First-principles data

nickel monogermanide [P63/mmc] by HSE06 => calculated band gap 0.00 eV
ZrSnSe3Te [Pm] by r2SCAN+rVV10 => formation energy -0.85 eV per atom
ZnTlSbBr6 [P312] by LDA => effective mass of electrons 1.12 m_0
Na3ClI2 [Imm2] by r2SCAN => formation energy -1.67 eV per atom